First-principles data

The Mn_Si defect in silicon carbodiimide nitride in Aea2 was studied in HSE06 (remark: this method missed its lab check), where its highest stable charge state equals 1 e and its lowest stable charge state equals -2 e.

Within DD-RSH-CAM, the Sc_Y defect in YAG (yttrium aluminium garnet) in Ia-3d (remark: the carriers may be the host's own; a charge may not be stable; a further charge may be stable) is found to have a highest stable charge state of 2 e and a lowest stable charge state of -1 e.

Within r²SCAN with HSE06 band edges, vanadium (V, which isn't a vacancy) on Sr's site in cubic SrTiO3 in Pm-3m (remark: a further charge may be stable; this method missed its lab check) is found to have a highest stable charge state of 3 e and a lowest stable charge state of 0.00 e.

Within DD-RSH-CAM, the Re_Y defect in Al3YN4 in Cm (ordered phase of the alloy) (remark: the carriers may be the host's own; a charge may not be stable) is found to have a highest stable charge state of 4 e.